With DFT-PBEsol, we obtain for Sr2Sc [I4/mmm] a mean Fermi velocity of 1.325 10⁵ m/s, a shear modulus (Hill average) of 10.68 GPa, a Young's modulus (Hill average) of 26.90 GPa, an elastic constant C11 of 32.81 GPa, an elastic constant C12 of 11.16 GPa and an elastic constant C13 of 15.91 GPa.
With DFT (r2SCAN), we obtain for TlSe-type In0.5Ga0.5Te [I4/mcm] ((110) plane strained biaxially by -2%) (remark: doubtful: differences from other cells or methods may come from unequal k-meshes, smearings or other settings) a lowest optical phonon at the zone centre (negative if imaginary) of -35.51 cm⁻¹.